Calculated properties

* gallium substituting for hafnium near the interface of amorphous HfO2 on amorphous InGaZn4O7, 2.1 Å into the amorphous HfO2 from interface 2, at a site bonded to 8 O: HSE06 (remark: one site in one model; shallow levels aren't counted) preferred charge state for a Fermi level at the valence band top of amorphous InGaZn4O7 2 e, defect charge state with the Fermi level at the conduction band edge of amorphous InGaZn4O7 -1 e